Computed values

r2SCAN meta-GGA run on Co8 Hf1 Nb3 [P3m1] finished: net moment = 1.00 μB per atom